First-principles data

Calculations on an Ga3≡N• dangling bond near the Al2O3/GaN(0001) interface (1.0 Å into the GaN from interface 2, the N face, (000-1), of GaN against Al2O3, total charge 0, reaction: N-H + H′2 → N-H′ + HH′) with r2SCAN + harmonic transition-state theory (remark: one path at one site in one model; only H's modes are counted; no tunnelling; not checked against measurements) yield a KIE (kH/kD) of the forward reaction at 125 °C of 3.5, a KIE (kH/kD) of the forward reaction at 400 °C of 2.4, a ratio of reverse rate constants for H and D, kr(H)/kr(D), at 125 °C of 3.5 and a ratio of reverse rate constants for H and D, kr(H)/kr(D), at 400 °C of 2.4.

With r2SCAN+rVV10 with HSE06 band edges, we obtain for Ba replacing Ge (Ba_Ge) in triclinic ordered GeSe0.25S0.75 (P-1) (ordered alloy phase, 2i site with 3 S in the first coordination shell, ⟨d⟩ = 2.44 Å, atoms exchanged with pure-element reservoirs) (remark: not checked against measurements) a formation energy for EF in the middle of the band gap of -3.97 eV and a thermodynamically stable charge state at EF = E_VBM + Eg/2 of 0.00 e.

With ωB97X-D3(BJ), we obtain for the transition state of the gas-phase protolysis Rh(hfac)(CO)2 + (CH3)2NNH2 → Rh(CH3N(CH3)NH)(CO)2 + Hhfac (singlet path, step 1 of 2; Hhfac: hexafluoroacetylacetone (enol), hfac: hexafluoroacetylacetonate) an imaginary-mode wavenumber (magnitude) of 59 1/cm and an overall charge on the first reactant's atoms by Hirshfeld (stockholder) partitioning of -0.41 e.

With ωB97M-V/SMD//B3LYP-D4, we obtain for the aqueous Si(GeH3)3-OH + HF + H3O⁺ reaction (Si–O cleavage, SiGe cluster model) (associative route in 1 M pre-associated etchant with 3 extra explicit solvent waters) (remark: this method missed its lab check; the change with temperature is unreliable; rough, as its top isn't a saddle) a largest free energy barrier at 80 °C measured from the reactants or any preceding minimum of 48.1 kJ/mol and a per-bond log10 TST rate (rate in s⁻¹) for 1 M preassociated etchant at T = 80 °C of 5.8.

With r2SCAN on HSE06 geometries, we obtain for the vacancy-Si pair (V_N–Si_B) in h-BN (q=-1, S=1/2, approx. C2, expt. lattice) a total net spin on boron atoms of 0.44 electrons, a total net spin on nitrogen atoms of 0.18 electrons and a total net spin on silicon atoms of 0.37 electrons.

Calculations on the vacancy-vacancy pair (V_C–V_C) in cubic diamond (C) (charge -1, spin 1/2, about Cs symmetry, nucleus: C with 4 C at 1.54 to 1.55 Å, 2.46 Å from the atom with the most spin, mean of 4 alike) with HSE06 (remark: may be spin-contaminated) yield an isotropic ¹³C hyperfine coupling constant of 27.6 MHz, a ¹³C anisotropic hyperfine parameter b (A∥ = a + 2b) of 3.54 MHz, a Voronoi spin population of the atom of 0.028 electrons, a s-orbital spin population in the atom's PAW sphere of 0.004 electrons and a p-projected spin magnetization within the atom's PAW sphere of 0.017 electrons.

With r2SCAN molecular dynamics, we obtain for the recoil ejection of H2O from the surface of 9.7 nm⁻² geminal-silanol α-quartz SiO2(0001) modified by 0.7 nm⁻² HF (0 K, 1.44 nm² cell, one trajectory, 0.7894 eV kick of H2O as one unit along the outward surface normal, not covalently bound, O 0.68 Å beneath the topmost atom) (remark: may be off, as the trajectory didn't conserve energy well) a largest displacement of any substrate atom when the H2O fragment breaks free of the surface of 0.35 Å.

Calculations on Ca replacing In (Ca_In) in bixbyite In2O3 (In site with C2 symmetry, charge state +1, free-carrier scattering neglected, defect concentration 1 × 10²⁰ cm⁻³) with r2SCAN + T-matrix and Boltzmann transport (remark: this method missed its lab check on dopants that give free carriers) yield a mean phonon-defect scattering rate at 0.5 THz (mass perturbation only) of 0.0065 ns⁻¹, a mean phonon-defect scattering rate at 1 THz (mass perturbation only) of 0.098 ns⁻¹, a mean phonon-defect scattering rate at 1.5 THz (mass perturbation only) of 0.48 ns⁻¹, a mean phonon-defect scattering rate at 2 THz (mass perturbation only) of 1.5 ns⁻¹, a mean phonon-defect scattering rate at 3 THz (mass perturbation only) of 7.4 ns⁻¹ and a mean phonon-defect scattering rate at 4 THz (mass perturbation only) of 28 ns⁻¹.